Compound & Case & Method & Remark & Wave number (harmonic) [cm^-1] \\
\hline
(101) surface of α-cristobalite SiO₂ with 4.9 Q³ silanols/nm² & band of the bend of OH bonded to Si (mixed with the rock of CH3 bonded to C; the higher in wavenumber of 2 such; one mode per cell) at the reacting site after the step O-HfCl3* + tBuOH → O-HfCl2(OtBu)* + HCl (earlier: HfCl4 binds at O-H and loses Cl as HCl), in-plane cell area of 1.6 nm² & rev-vdW-DF2 & such values missed their lab check in r2SCAN+rVV10; the product may have lower forms & 1036 \\